Simulation summary

Formula  Symmetry  Case  Theory  Theoretical direct band gap [eV]
KRb2AsF6  Fm-3m  -  r2SCAN  4.987
InVO4  Cmcm  -  PBE0  5.413
zincblende SiGe  -  -  PBE0@PBE  3.187
NbTaAl2O8  Imm2  fixed Cr2TaNbO8 cell  HSE06  3.820